{"compound": "bare NiSi(010), in the setting Pnma, whose b is the shortest axis", "system": "surface Si atom (bonded to 4 Ni and Si, and to C of the adsorbate; 0.1 Å above the adsorbate-free surface's top heavy atom) beside reacted acetic acid (split into C2H3O (on Ni and Si) and OH (on Si)), coverage 0.89 per nm²", "method": "r2SCAN+rVV10", "remark": "the thin slab distorts; the surface is metastable, as it has a lower form; other products may be lower", "shortest Si–Ni bond length [Å]": 2.24, "length of the longest silicon–nickel bond [Å]": 2.50, "Si-Si bond distance [Å]": 2.58, "distance from surface Si to the bonded C atom of the adsorbate [Å]": 1.86}